Simulation summary

Cs$_2$RbMg$_{12}$As$_9$ in Cmmm by HSE06 → average distance d$_{avg}$ from Rb to the 20 nearest atoms 4.196 angstrom
ordered Cs$_{0.5}$Rb$_{0.5}$Mg$_2$Hg$_2$As$_3$ in Fmmm by HSE06 → average distance d$_{avg}$ from Rb to the 20 nearest atoms 4.157 angstrom